Calculated properties

RaCoO2Cl [Cmcm] / DFT-HSE06 / calculated minimum direct band gap: 3.71 eV / bandgap calculated with spin–orbit coupling (SOC): 3.71 eV
YHBr2 [R3m] / DFT-HSE06 / calculated minimum direct band gap: 4.64 eV / bandgap calculated with spin–orbit coupling (SOC): 4.56 eV